Computed values

* diamond cubic Si (space group Fd-3m), Zn on Si's site next to a vacancy of Si, charge -1, spin 1/2, about Cs symmetry, nucleus: Si with 3 Si at 2.35 to 2.39 Å and 1 Zn at 2.73 Å, 5.51 Å from the atom with the most spin: HSE06 (remark: the isotropic part lacks core polarization) Si-29 contact hyperfine constant -237 MHz, ²⁹Si anisotropic HFCC A$_{aniso}$ (A∥ = A$_{iso}$ + 2A_aniso) -20.5 MHz